Calculated properties

r²SCAN+SOC run on ZnMgCu4Au2 in C222 (remark: doubtful: it includes the strain energy of another functional's geometry) finished: energy of mixing from AuCu2Zn and AuCu2Mg in the I-4m2 structure = 5.468 meV/atom